Bi2S2Te [C2/m], +1.5% strain along [100], no Poisson relaxation; GLLB-SC; computed band gap: 2.25 eV
NbIrCuPt [Pmmm]; hybrid DFT (HSE06); computed band gap: 0.00 eV
SiO2 (silicon(IV) oxide) [Ibam]; hybrid DFT (HSE06); computed band gap: 7.49 eV; vs expt.: SiO2 (phase not stated): band gap = 9.0 eV (300 K)
LaLu3S4F4 [Imm2]; r²SCAN+D3(BJ)-ATM; computed band gap: 2.64 eV
Mg2SiO4 [P-3m1], +2.4% uniaxial strain along [1-100], other dimensions held; HSE12; computed band gap: 7.03 eV; vs expt.: unstrained Mg2SiO4 (forsterite, Pnma): band gap = 8.4 eV (single crystal)
Al2BP3 [P3m1], under uniaxial strain of +3% in the [0001] direction; GW (G₀W₀@HSE06); computed band gap: 1.85 eV
LaBrClI [Pm], +3.38% shear strain between [100] and [010]; hybrid DFT (HSE06); computed band gap: 3.91 eV
Ba2AgP [R3m]; SOGGA11-X; computed band gap: 2.51 eV